Relaxed structures from a DFT study of these cases:
- an O vacancy with 2 N in place of 2 O beside it near the interface of amorphous SiO2 on β-Ga2O3(-201)
- an O vacancy near the interface of amorphous SiO2 on β-Ga2O3(-201)

They can include metastable forms and reference structures, such as a clean host or a free molecule. Learned potentials proposed many of the starting structures, and made any amorphous part.

A periodic cell (Ga60N2O153Si33, charge +4), relaxed in r2SCAN:
248
Lattice="10.5862 0 0 0.3246 10.5813 0 0 0 27.0751" pbc="T T T"
Ga 8.051 0.554 0.329
Ga 4.134 6.802 0.333
Ga 10.346 2.853 0.558
Ga 1.814 4.742 0.642
O 9.824 1.087 0.822
O 3.558 5.139 0.908
O 5.863 7.133 0.916
O 8.106 9.362 0.867
O 9.021 6.491 0.997
O 2.084 0.327 1.226
O 1.465 3.042 1.178
Ga 6.432 8.805 1.237
O 10.804 8.855 1.229
O 7.003 1.603 1.374
O 6.358 4.465 1.431
O 3.082 7.978 1.376
O 4.15 2.356 1.453
O 9.159 3.818 1.532
O 5.184 10.073 1.465
O 0.901 5.945 1.667
Ga 0.211 0.069 2.231
Ga 5.372 1.17 2.247
Ga 7.525 3.208 2.202
Ga 4.617 4.065 2.171
Ga 9.097 8.436 2.227
Ga 6.659 6.083 2.318
Ga 2.519 2.076 2.411
Ga 1.51 7.528 2.381
Ga 3.573 9.586 2.357
Ga 9.763 5.429 2.464
O 7.268 7.979 2.953
O 9.588 10.032 3.226
O 0.844 1.49 3.331
O 1.777 9.285 3.285
O 3.551 0.716 3.433
O 5.845 2.845 3.355
O 8.041 5.304 3.423
O 5.176 5.617 3.431
O 10.122 7.271 3.375
O 3.092 3.621 3.476
O 6.395 0.114 3.626
O 8.555 2.296 3.645
O 0.176 4.384 3.733
O 4.579 8.542 3.673
O 2.364 6.528 3.783
Ga 8.093 0.592 4.078
Ga 10.27 2.677 4.134
Ga 1.9 4.796 4.17
Ga 4.105 6.857 4.184
Ga 6.262 9.029 4.187
Ga 5.72 3.039 5.109
Ga 1.666 9.374 5.138
Ga 10.041 7.287 5.223
Ga 3.503 0.932 5.254
Ga 7.871 5.209 5.251
O 5.168 1.433 5.888
O 7.34 3.552 5.878
O 9.545 5.649 5.899
O 1.109 7.77 5.871
O 3.292 9.851 5.866
O 0.51 10.566 5.925
O 8.003 0.689 5.982
O 10.18 2.793 6.045
O 6.698 6.41 6.02
O 8.846 8.489 5.963
O 6.122 9.168 6.043
O 2.357 2.119 6.093
O 1.767 4.889 6.075
O 3.949 6.984 6.06
O 4.7 4.063 6.338
Ga 0.788 1.499 6.946
Ga 9.524 10.013 6.902
Ga 6.231 0.309 7.028
Ga 8.448 2.423 7.03
Ga 2.17 6.638 7.003
Ga 4.359 8.819 7.043
Ga 2.863 3.655 7.147
Ga 10.566 4.551 7.102
Ga 5.171 5.871 7.084
Ga 7.341 7.925 7.053
Ga 5.583 3.156 7.927
O 9.681 1.114 7.985
O 6.857 1.878 8.036
O 5.558 7.596 8.045
O 9.019 3.942 8.134
O 3.339 5.408 8.07
O 2.855 8.133 8.104
O 7.734 9.699 8.06
O 4.952 10.364 8.131
O 1.158 3.335 8.188
O 0.64 6.094 8.155
O 8.353 6.871 8.294
O 10.509 9.017 8.296
O 1.73 0.507 8.392
O 6.155 4.819 8.407
O 3.919 2.656 8.459
Ga 10.039 7.31 8.841
Ga 1.701 9.305 8.79
Ga 7.887 5.179 8.88
Ga 3.473 0.956 8.998
Ga 10.193 0.639 9.665
Ga 3.093 5.59 9.867
Ga 5.343 7.813 9.857
Ga 7.521 9.928 9.895
Ga 1.001 3.451 10.048
O 4.781 6.112 10.378
O 7.03 8.22 10.432
O 1.162 9.76 10.562
O 9.141 10.446 10.575
O 0.421 1.862 10.717
O 2.695 3.966 10.684
O 7.955 5.424 10.705
O 2.07 6.89 10.737
O 9.945 7.425 10.727
O 4.19 8.948 10.688
O 3.181 1.169 10.84
O 6.013 0.375 10.88
O 10.484 4.614 11.034
O 6.108 3.787 11.486
Ga 8.043 7.111 11.582
Ga 0.591 6.252 11.722
Ga 10.228 9.22 11.674
Ga 2.815 8.285 11.835
N 7.118 3.24 11.939
Ga 4.633 10.441 11.924
Ga 1.506 0.723 11.956
Ga 8.866 4.378 12.035
Ga 3.483 2.857 12.131
Ga 5.151 5.602 12.062
Ga 6.458 1.438 12.309
O 8.699 8.652 12.541
O 6.466 6.613 12.702
O 2.94 9.94 12.69
O 10.456 0.145 12.789
O 4.732 1.618 12.823
O 3.866 7.088 12.932
O 0.862 7.926 12.861
O 1.917 2.319 13.018
O 4.163 4.437 13.081
O 1.497 5.218 13.058
O 9.003 5.991 13.06
O 5.746 9.452 13.25
O 9.645 3.042 13.284
O 7.604 0.688 13.563
Ga 9.352 1.264 13.632
Ga 0.804 3.62 13.705
Ga 7.543 9.443 13.664
Ga 5.519 7.732 13.911
Ga 3.062 5.77 13.957
Si 0.649 7.941 14.5
Si 8.472 6.567 14.605
O 7.394 7.872 14.673
O 9.831 7.402 15.045
O 1.011 9.417 15.023
O 1.707 6.824 15.102
O 0.699 4.199 15.441
O 4.603 7.29 15.402
N 7.941 5.299 15.485
O 9.359 0.543 15.562
O 7.601 2.532 15.799
O 3.092 5.125 15.907
Si 1.427 5.469 16.063
Si 7.219 4.077 16.234
Si 0.581 10.459 16.167
O 5.584 4.082 16.277
O 1.186 1.168 16.383
Si 8.094 1.17 16.513
O 3.247 2.744 16.617
Si 4.074 4.098 16.814
Si 4.663 8.036 16.818
O 6.912 0.145 16.87
O 3.765 9.406 16.904
O 6.218 8.391 17.162
O 0.766 5.983 17.393
Si 2.09 2.002 17.469
O 0.382 9.604 17.485
O 8.888 1.593 17.841
O 7.778 4.038 17.978
O 4.032 7.128 18.008
Si 6.673 9.668 18.037
O 2.912 1.033 18.435
O 1.205 2.993 18.391
O 4.065 4.58 18.355
Si 3.707 10.084 18.402
O 6.242 6.068 18.747
O 8.966 6.266 18.655
Si 10.595 6.281 18.8
O 5.296 10.077 18.843
Si 8.33 2.667 18.898
Si 7.662 5.427 19.048
Si 4.623 5.987 18.98
Si 0.856 9.234 19.009
O 7.911 9.4 19.041
O 2.459 9.367 19.186
O 0.478 7.706 19.308
O 6.947 2.181 19.537
O 9.575 3.024 19.815
Si 0.543 3.522 19.792
O 0.496 5.133 19.796
O 10.427 10.155 19.88
Si 8.89 9.76 20.307
O 7.674 4.796 20.505
O 4.182 6.178 20.497
Si 6.777 1.536 21.049
O 7.923 0.418 21.091
O 1.282 3.078 21.122
O 5.301 0.932 21.178
O 9.037 8.516 21.318
O 3.187 10.324 21.714
Si 7.14 4.325 21.997
O 7.175 2.71 22.075
O 5.596 4.739 22.143
Si 4.272 5.664 22.052
Si 4.021 0.832 22.166
O 3.43 2.314 22.282
Si 2.234 3.368 22.411
O 2.915 4.835 22.38
O 0.833 8.794 22.54
Si 9.78 8.638 22.77
Si 2.102 9.783 22.853
O 8.165 4.976 23.038
O 4.469 6.91 23.046
O 1.145 0.576 23.397
O 9.215 10.002 23.455
O 4.592 0.426 23.617
O 9.291 7.332 23.584
O 1.35 3.128 23.767
O 3.053 9.183 24.009
Si 8.235 6.2 24.106
O 6.72 6.654 24.329
Si 0.816 1.747 24.431
Si 5.204 7.173 24.491
O 9.815 1.619 24.724
Si 4.376 9.902 24.652
Si 8.94 0.223 24.853
O 5.461 8.746 24.851
O 8.762 5.682 25.531
O 7.617 0.649 25.643
O 4.259 6.57 25.635
O 1.506 1.486 25.9
O 9.939 9.694 25.86
O 3.694 0.043 26.062
O 0.244 7.209 26.248
O 1.815 9.384 26.319
Si 0.382 8.761 26.638
Si 2.207 0.213 26.65
O 0.197 4.599 26.66
Si 9.821 5.993 26.686

A periodic cell (Ga60N2O153Si33, charge +3, net moment 1 μB), relaxed in r2SCAN:
248
Lattice="10.5862 0 0 0.3246 10.5813 0 0 0 27.0751" pbc="T T T"
Ga 8.046 0.604 0.383
Ga 4.142 6.845 0.363
Ga 10.331 2.888 0.62
Ga 1.818 4.766 0.679
O 9.839 1.109 0.838
O 3.567 5.168 0.886
O 5.881 7.18 0.917
O 8.109 9.402 0.897
O 9.007 6.502 1.02
O 1.482 3.04 1.143
O 2.104 0.331 1.245
Ga 6.435 8.849 1.298
O 10.799 8.877 1.264
O 7.007 1.641 1.44
O 3.09 8.008 1.42
O 4.17 2.387 1.494
O 6.356 4.483 1.464
O 5.194 10.118 1.53
O 9.147 3.844 1.585
O 0.899 5.975 1.693
Ga 4.62 4.096 2.224
Ga 0.216 0.098 2.27
Ga 5.374 1.222 2.337
Ga 7.506 3.25 2.295
Ga 6.658 6.112 2.324
Ga 9.091 8.488 2.279
Ga 2.53 2.112 2.422
Ga 1.515 7.555 2.422
Ga 3.582 9.619 2.411
Ga 9.757 5.462 2.503
O 7.267 8.014 2.982
O 0.849 1.535 3.335
O 1.77 9.319 3.323
O 9.586 10.079 3.266
O 3.05 3.678 3.444
O 8.031 5.332 3.448
O 5.153 5.686 3.401
O 10.112 7.303 3.405
O 3.545 0.75 3.474
O 5.845 2.888 3.467
O 6.405 0.13 3.669
O 8.571 2.321 3.685
O 4.58 8.57 3.712
O 0.176 4.416 3.762
O 2.354 6.565 3.823
Ga 8.086 0.634 4.139
Ga 10.281 2.708 4.174
Ga 1.9 4.831 4.222
Ga 4.099 6.884 4.231
Ga 6.26 9.052 4.237
Ga 1.657 9.409 5.184
Ga 3.518 0.947 5.299
Ga 5.689 3.098 5.261
Ga 7.866 5.231 5.28
Ga 10.027 7.324 5.259
O 5.173 1.443 5.928
O 7.36 3.58 5.917
O 9.538 5.682 5.927
O 1.094 7.804 5.909
O 3.289 9.87 5.903
O 0.182 0.038 5.955
O 7.982 0.741 6.041
O 6.688 6.44 6.027
O 8.827 8.536 5.976
O 2.392 2.148 6.14
O 10.181 2.822 6.074
O 4.536 4.252 6.125
O 1.749 4.919 6.11
O 3.932 7.037 6.096
O 6.104 9.194 6.082
Ga 9.511 10.058 6.922
Ga 0.803 1.56 6.999
Ga 2.17 6.655 7.039
Ga 6.203 0.371 7.098
Ga 8.423 2.471 7.084
Ga 2.992 3.687 7.14
Ga 10.597 4.565 7.101
Ga 5.152 5.818 7.057
Ga 7.303 7.963 7.072
Ga 4.352 8.814 7.078
O 9.677 1.144 8.019
O 3.334 5.418 8.112
O 5.54 7.578 8.075
O 2.832 8.153 8.138
O 7.704 9.715 8.088
O 6.913 1.863 8.187
O 1.182 3.323 8.179
O 9.045 3.98 8.173
O 0.631 6.111 8.177
O 4.95 10.371 8.171
O 6.176 4.8 8.339
O 8.346 6.924 8.296
O 10.494 9.053 8.305
O 1.752 0.531 8.393
O 4.036 2.679 8.512
Ga 7.885 5.236 8.83
Ga 10.038 7.342 8.828
Ga 1.689 9.35 8.798
Ga 5.777 3.099 8.871
Ga 3.469 0.984 8.996
Ga 10.081 0.631 9.708
Ga 3.073 5.567 9.921
Ga 5.28 7.759 9.891
Ga 7.426 9.936 9.913
Ga 0.938 3.432 10.018
O 4.749 6.075 10.453
O 6.957 8.224 10.472
O 1.099 9.768 10.56
O 9.065 10.39 10.611
O 0.356 1.853 10.728
O 2.614 3.935 10.674
O 7.782 5.447 10.68
O 2.004 6.861 10.742
O 9.871 7.402 10.717
O 4.122 8.926 10.683
O 3.143 1.178 10.834
O 6.049 3.475 10.809
O 5.936 0.359 10.921
O 10.375 4.591 10.974
Ga 7.982 7.1 11.564
N 7.204 3.085 11.737
Ga 5.631 5.085 11.732
Ga 0.505 6.208 11.688
Ga 10.173 9.181 11.678
Ga 2.749 8.274 11.83
Ga 1.452 0.707 11.94
Ga 8.73 4.216 11.872
Ga 4.6 10.41 11.935
Ga 3.457 2.78 12.075
Ga 6.399 1.537 12.309
O 8.657 8.585 12.587
O 6.411 6.439 12.668
O 2.878 9.943 12.67
O 10.397 0.112 12.783
O 0.785 7.909 12.823
O 4.666 1.548 12.865
O 4.272 4.361 12.867
O 1.875 2.298 13.009
O 1.443 5.156 13
O 8.981 5.884 13.03
O 3.696 7.174 13.017
O 5.661 9.33 13.229
O 9.561 3.013 13.286
Ga 9.241 1.233 13.527
O 7.504 0.641 13.587
Ga 7.43 9.399 13.631
Ga 0.723 3.572 13.661
Ga 3.116 5.597 13.654
Ga 5.391 7.572 13.773
Si 8.484 6.588 14.471
Si 0.645 7.923 14.461
O 7.344 7.766 14.621
O 1.692 6.829 15.048
O 9.817 7.368 15.011
O 0.996 9.402 14.989
O 0.632 4.214 15.387
O 4.744 7.202 15.431
O 9.356 0.528 15.549
N 7.924 5.305 15.484
O 3.094 5.075 15.741
O 7.643 2.54 15.788
Si 1.444 5.473 15.942
Si 0.582 10.455 16.12
O 5.588 4.117 16.236
Si 7.191 4.016 16.274
O 1.199 1.158 16.352
Si 8.121 1.148 16.493
O 3.261 2.745 16.605
Si 4.044 4.13 16.733
Si 4.76 8.031 16.777
O 3.865 9.411 16.844
O 6.907 0.179 16.88
O 6.308 8.391 17.179
O 0.844 5.93 17.339
Si 2.107 1.979 17.441
O 0.393 9.611 17.451
O 8.893 1.581 17.835
O 7.765 4.01 17.96
O 4.098 7.191 18.012
Si 6.71 9.682 18.048
O 4.046 4.638 18.265
Si 3.752 10.059 18.349
O 2.944 1.006 18.388
O 1.218 2.943 18.39
O 9.01 6.211 18.586
O 6.273 6.037 18.7
Si 10.65 6.248 18.721
O 5.325 10.074 18.846
Si 8.33 2.636 18.899
Si 4.647 6.005 18.939
Si 7.695 5.423 19.039
Si 0.893 9.213 18.954
O 2.497 9.335 19.117
O 7.956 9.441 19.052
O 0.492 7.685 19.234
O 6.945 2.181 19.556
O 0.536 5.121 19.749
O 9.573 3.043 19.788
Si 0.553 3.51 19.77
O 10.497 10.131 19.864
Si 8.957 9.781 20.306
O 7.703 4.816 20.501
O 4.229 6.154 20.466
O 8.044 0.479 21.071
Si 6.834 1.528 21.079
O 1.238 3.083 21.132
O 5.402 0.841 21.265
O 9.06 8.55 21.336
O 3.241 10.272 21.708
Si 7.176 4.34 22
Si 4.298 5.652 22.028
O 3.459 2.309 22.087
O 7.218 2.725 22.082
O 5.628 4.735 22.135
Si 4.04 0.819 22.155
O 2.943 4.816 22.332
Si 2.267 3.347 22.365
O 0.847 8.788 22.553
Si 9.791 8.667 22.798
Si 2.125 9.772 22.847
O 8.198 4.999 23.035
O 4.468 6.892 23.026
O 1.168 0.589 23.324
O 9.242 10.036 23.484
O 9.281 7.362 23.599
O 4.473 0.553 23.684
O 1.463 3.095 23.763
O 3.052 9.192 24.03
Si 8.242 6.215 24.123
O 6.712 6.628 24.323
Si 0.903 1.72 24.428
Si 5.217 7.214 24.458
O 5.533 8.803 24.655
Si 4.386 9.915 24.652
O 9.905 1.62 24.751
Si 8.989 0.251 24.895
O 8.762 5.7 25.545
O 4.269 6.723 25.644
O 7.675 0.712 25.677
O 1.64 1.42 25.852
O 9.96 9.698 25.879
O 4.083 10.493 26.132
O 0.232 7.219 26.277
O 1.828 9.356 26.354
Si 2.261 0.163 26.684
O 0.183 4.617 26.697
Si 9.81 6.005 26.721
Si 0.385 8.764 26.68

A periodic cell (Ga60N2O153Si33, charge +1, net moment 1 μB), relaxed in r2SCAN:
248
Lattice="10.5862 0 0 0.3246 10.5813 0 0 0 27.0751" pbc="T T T"
Ga 8.019 0.586 0.391
Ga 4.123 6.836 0.365
Ga 10.3 2.874 0.636
Ga 1.792 4.752 0.69
O 9.812 1.092 0.836
O 3.545 5.152 0.863
O 5.861 7.167 0.921
O 8.08 9.383 0.897
O 8.984 6.492 1.018
O 1.46 3.018 1.124
O 2.081 0.314 1.239
Ga 6.409 8.834 1.337
O 10.777 8.867 1.265
O 6.965 1.629 1.424
O 3.061 7.996 1.413
O 4.141 2.366 1.488
O 6.326 4.463 1.46
O 5.161 10.102 1.527
O 9.106 3.839 1.572
O 0.867 5.97 1.683
Ga 4.591 4.074 2.226
Ga 0.187 0.076 2.279
Ga 5.342 1.203 2.35
Ga 7.472 3.229 2.303
Ga 6.627 6.09 2.329
Ga 9.065 8.471 2.288
Ga 2.501 2.089 2.419
Ga 1.496 7.535 2.436
Ga 3.558 9.598 2.43
Ga 9.723 5.45 2.513
O 7.244 7.992 2.987
O 0.815 1.524 3.316
O 1.742 9.299 3.326
O 9.554 10.061 3.262
O 3.013 3.667 3.415
O 7.996 5.307 3.449
O 5.117 5.667 3.387
O 10.082 7.282 3.408
O 3.514 0.727 3.469
O 5.81 2.864 3.465
O 6.393 0.087 3.645
O 8.552 2.282 3.653
O 0.16 4.385 3.731
O 4.573 8.534 3.699
O 2.347 6.533 3.806
Ga 8.058 0.611 4.166
Ga 10.248 2.689 4.184
Ga 1.874 4.81 4.232
Ga 4.083 6.857 4.26
Ga 6.241 9.027 4.269
Ga 1.606 9.381 5.203
Ga 3.46 0.917 5.308
Ga 5.634 3.072 5.273
Ga 7.814 5.21 5.294
Ga 9.979 7.303 5.278
O 0.105 0.007 5.929
O 5.134 1.395 5.882
O 7.321 3.543 5.881
O 9.504 5.642 5.897
O 1.065 7.757 5.886
O 3.251 9.829 5.887
O 7.928 0.723 6.047
O 6.631 6.416 6.021
O 8.764 8.507 5.967
O 2.293 2.131 6.06
O 10.118 2.806 6.06
O 4.471 4.245 6.084
O 1.709 4.901 6.104
O 3.9 7.015 6.106
O 6.064 9.162 6.096
Ga 0.729 1.54 6.974
Ga 9.44 10.03 6.953
Ga 6.136 0.362 7.133
Ga 8.335 2.452 7.118
Ga 2.918 3.661 7.114
Ga 10.535 4.539 7.114
Ga 5.105 5.778 7.095
Ga 2.131 6.622 7.068
Ga 7.252 7.925 7.109
Ga 4.317 8.777 7.104
O 9.623 1.125 8.011
O 3.319 5.403 8.122
O 5.512 7.541 8.103
O 2.785 8.131 8.119
O 7.672 9.699 8.089
O 4.88 10.347 8.134
O 6.798 1.877 8.174
O 1.118 3.308 8.162
O 8.989 3.949 8.165
O 0.58 6.083 8.157
O 3.916 2.588 8.338
O 6.138 4.719 8.32
O 8.31 6.842 8.278
O 10.45 8.983 8.264
O 1.66 0.488 8.353
Ga 1.626 9.294 8.794
Ga 5.589 3.063 8.935
Ga 7.821 5.172 8.887
Ga 9.983 7.293 8.855
Ga 3.383 0.939 8.965
Ga 10.159 0.655 9.692
Ga 7.482 9.924 9.949
Ga 0.923 3.484 10.026
Ga 3.178 5.565 9.972
Ga 5.348 7.682 9.969
O 7.042 8.187 10.429
O 4.858 5.997 10.515
O 1.111 9.763 10.53
O 2.597 3.956 10.629
O 9.127 10.422 10.566
O 0.393 1.883 10.716
O 7.756 5.342 10.722
O 2.069 6.876 10.746
O 9.894 7.386 10.716
O 4.202 8.916 10.675
O 3.163 1.148 10.779
O 5.376 3.225 10.758
O 6.028 0.412 10.904
O 10.384 4.634 11.009
Ga 7.994 7.077 11.634
Ga 0.56 6.245 11.713
Ga 10.211 9.213 11.682
Ga 5.835 4.873 11.806
Ga 2.822 8.293 11.831
Ga 3.629 2.822 11.916
Ga 4.671 10.434 11.944
Ga 1.521 0.763 11.962
Ga 8.866 4.305 12.136
Ga 6.374 1.783 12.17
N 7.202 3.461 12.418
O 8.665 8.663 12.512
O 6.425 6.464 12.63
O 2.918 9.964 12.642
O 10.446 0.159 12.765
O 4.698 1.532 12.849
O 0.807 7.936 12.827
O 2.028 2.327 12.94
O 4.304 4.368 12.908
O 1.496 5.19 13.019
O 9.031 6.011 13.047
O 3.736 7.234 13.053
O 5.693 9.351 13.187
O 9.771 3.018 13.354
O 7.531 0.733 13.472
Ga 9.263 1.28 13.5
Ga 3.196 5.623 13.614
Ga 7.464 9.497 13.571
Ga 0.923 3.55 13.709
Ga 5.485 7.59 13.771
Si 0.658 7.952 14.472
Si 8.479 6.62 14.587
O 7.38 7.88 14.577
O 9.822 7.476 15.039
O 1.048 9.436 14.984
O 1.7 6.858 15.065
O 0.817 4.173 15.432
O 4.797 7.242 15.424
O 9.358 0.522 15.545
N 8.015 5.361 15.525
O 7.67 2.559 15.773
O 3.188 5.154 15.788
Si 1.535 5.496 15.956
Si 0.589 10.48 16.101
O 5.639 4.062 16.233
Si 7.268 4.108 16.151
O 1.199 1.192 16.334
Si 8.13 1.187 16.472
O 3.272 2.785 16.592
Si 4.116 4.141 16.72
Si 4.799 8.043 16.773
O 3.896 9.423 16.845
O 6.919 0.212 16.883
O 6.333 8.414 17.211
O 0.894 5.936 17.349
Si 2.116 2.018 17.409
O 0.427 9.642 17.448
O 8.908 1.589 17.828
O 7.808 4.031 17.977
O 4.127 7.199 18.007
Si 6.728 9.725 18.042
O 4.113 4.63 18.273
Si 3.773 10.092 18.331
O 2.944 1.03 18.358
O 1.234 2.961 18.391
O 9.041 6.256 18.598
O 6.307 6.075 18.743
Si 10.677 6.265 18.707
O 5.342 10.125 18.846
Si 8.346 2.668 18.868
Si 4.683 6.011 18.925
Si 0.925 9.229 18.939
Si 7.731 5.426 18.998
O 2.527 9.364 19.122
O 7.968 9.485 19.063
O 0.537 7.7 19.231
O 6.976 2.182 19.557
O 9.589 3.028 19.796
Si 0.556 3.523 19.759
O 0.536 5.134 19.754
O 10.527 10.136 19.869
Si 8.982 9.805 20.298
O 7.746 4.842 20.488
O 4.229 6.165 20.454
O 8.079 0.49 21.099
Si 6.872 1.544 21.072
O 1.249 3.101 21.127
O 5.44 0.852 21.293
O 9.074 8.567 21.332
O 3.269 10.275 21.714
Si 7.205 4.362 21.963
Si 4.316 5.659 22.004
O 3.471 2.311 22.081
O 7.24 2.748 22.078
O 5.655 4.757 22.116
Si 4.067 0.828 22.156
O 2.969 4.815 22.338
Si 2.28 3.352 22.352
O 0.86 8.79 22.552
Si 9.802 8.675 22.788
Si 2.136 9.78 22.834
O 8.21 5.013 23.028
O 4.473 6.893 23.02
O 1.168 0.595 23.303
O 9.26 10.039 23.491
O 9.29 7.373 23.597
O 4.468 0.569 23.699
O 1.48 3.094 23.757
O 3.049 9.2 24.029
Si 8.248 6.224 24.113
O 6.718 6.64 24.318
Si 0.916 1.717 24.418
Si 5.22 7.217 24.449
O 5.535 8.809 24.634
Si 4.385 9.917 24.651
O 9.921 1.616 24.758
Si 8.997 0.251 24.902
O 8.758 5.706 25.538
O 4.275 6.735 25.642
O 7.679 0.717 25.675
O 1.659 1.401 25.833
O 9.948 9.69 25.888
O 4.081 10.469 26.14
O 0.22 7.21 26.278
O 1.814 9.344 26.346
Si 2.256 0.144 26.686
O 0.161 4.607 26.698
Si 9.797 5.997 26.728
Si 0.373 8.755 26.687
